{"compound": "monoclinic Ti₇CN₆", "space_group": "C2/m", "system": "neutral N vacancy (site 2 of 3), 42-atom cell, from the pure elements", "method": "PBEsol", "formation energy [eV]": 2.7}
{"compound": "orthorhombic ditantalum silicide", "space_group": "Pnma", "system": "neutral Si vacancy, 24-atom cell, Si-rich", "method": "PET-MAD-S 1.6 (machine-learned potential)", "formation energy [eV]": 3.4}
{"compound": "tetragonal BaAg₂Al₂", "space_group": "I4/mmm", "system": "neutral Ba vacancy, 25-atom cell, from the pure elements", "method": "r2SCAN", "formation energy [eV]": 3.4}
{"compound": "orthorhombic Cd₆SSe₂Te₃", "space_group": "Pmm2", "system": "neutral Te-on-Cd antisite defect (site 1 of 4), 24-atom cell, from the pure elements", "method": "r2SCAN+D3(BJ)", "remark": "doubtful: it includes the strain energy of another functional's geometry", "formation energy [eV]": 2.8}
{"compound": "rhombohedral LaNiAl₄Ge₂", "space_group": "R-3m", "system": "neutral La vacancy, 32-atom cell, from the pure elements", "method": "PBEsol", "formation energy [eV]": 4.0}
{"compound": "monoclinic lithium superoxide", "space_group": "P2₁/c", "system": "neutral O vacancy (3-fold site), 24-atom cell, O-rich", "method": "LDA", "remark": "doubtful: it includes the strain energy of another functional's geometry", "formation energy [eV]": 1.2}
{"compound": "In4Ga3AlP8", "space_group": "Pm", "system": "neutral Ga-on-P antisite (site 6 of 8), 32-atom cell, from the pure elements", "method": "HSE06", "remark": "doubtful: it includes the strain energy of another functional's geometry", "formation energy [eV]": 3.2}
{"compound": "rhombohedral Lu₃AlO₆", "space_group": "R-3", "system": "neutral Al-on-Lu antisite defect, 40-atom cell, from the pure elements", "method": "MACE-MPA-0 (machine-learned potential)", "formation energy [eV]": 2.9}